First-principles data

- Cu2Sr (space group P6/mmm): BEEF-vdW orientationally averaged ρλ figure of merit 15.50 10⁻¹⁶ Ω m², ρλ perpendicular to the c-axis 13.68 10⁻¹⁶ Ω m², c-axis resistivity–mean free path product 21.13 10⁻¹⁶ Ω m², ν (Hill average) 0.279, vL (polycrystal) 3.651 km s⁻¹, vt (polycrystal) 2.023 km s⁻¹
- Rb2Cs2OIBr (space group I4mm): PBEsol me* 0.35 m_e